First-principles data

DFT (PBEsol) predicts that the Si adatom on the (111) surface of Cu in Fm-3m (stepped (557) face without reconstruction, close-packed A ledges with square microfacets, 12.4 Å terrace width, one Si adatom per 7.6 Å of ledge, sitting in an hcp hollow halfway across the terrace and binding 3 terrace Cu atoms) (remark: converged only to about 0.04 eV) has a work-function shift Δφ with respect to the clean surface of 0.02 eV.